Computed values

formula; space group; case; functional; remark; result; lab value
HF; Cmc2₁; pressurized to 1 GPa; PET-OMAD-S+D3(BJ) (machine-learned potential); doubtful: it relaxed to a cell whose proportions differ from the given one's by over 8%; lowest q = 0 optical phonon frequency ν_opt (minus sign if imaginary) 67.69 cm^-1; -
WSnS₂Te₂; C2; -; TM; doubtful; average electron effective mass 1.20 m_0; -
SnGe₃O₈; Cmmm; -; GGA-PBEsol; without LO-TO splitting; highest phonon wavenumber at q = 0 (without LO–TO splitting) 804 cm^-1; -
Hg₆ZnS₂Se₅; R3m; -; GGA-PBEsol; without LO-TO splitting; highest phonon wavenumber at q = 0 (without LO–TO splitting) 259 cm^-1; -
Sr3In2SnGe; Imm2; -; r²SCAN+SOC; -; DOS near EF (about ±0.2 eV) 0.277 states/eV per atom; -
InAl4Sb5; I-4m2; -2.4% biaxial strain in the (001) plane, other dimensions held; GGA-PBEsol; doubtful; "average electronic part of the relative permittivity 12.26; orientationally averaged refractive index in the long-wavelength limit 3.502"; -
Pd; -; +1.2% strain applied along the [110] axis; GGA-PBEsol; -; "total EPC strength λ 0.337; electron mean free path λ (300 K) 7.560 nm"; -
CaCdSi₂N₄; I4̄; in the unit cell of CaZnSi₂N₄; GGA-PBEsol; -; ε(0) 10.9; -
VNi; P4/mmm; -; r²SCAN; without LO-TO splitting; highest phonon wavenumber at q = 0 (without LO–TO splitting) 287 cm^-1; -
Sb₂ScAlO₆; R3m; +2.25% shear deformation between [11̄00] and [0001]; r²SCAN; -; "lowest q = 0 optical phonon frequency ν_opt (minus sign if imaginary) 69.66 cm^-1; average electronic part of the relative permittivity 4.524; orientationally averaged refractive index in the long-wavelength limit 2.127"; -
Ta₂O₅; Cmmm; -; r²SCAN; doubtful: two programs disagree under PBEsol; ε(0) 269.2; Ta2O5 (amorphous): static permittivity = 23
Si5C3; I-42m; +1.5% uniaxial strain along [001]; GGA-PBEsol; -; volume per atom 12.4 A^3/atom; -